Crystal	Symmetry	Functional	Remark	Formation energy referenced to the I4/mcm phases of W2Al and W2C [meV atom⁻¹]
W8AlC3	P422, #89	DFT-r2SCAN	doubtful: the cell and its end members may not have kept one structure	76.98
W4AlC	I422, #97	MACE-MPA-0 (machine-learned potential)	doubtful: the cell and its end members may not have kept one structure	218.6
W8Al3C	P422, #89	MS-PBEl	doubtful: the cell and its end members may not have kept one structure	58.92